- CuNiSbS3 [P212121], +1% biaxial strain in the (001) plane, other dimensions held: hybrid DFT (HSE06) calculated minimum direct band gap 1.473 eV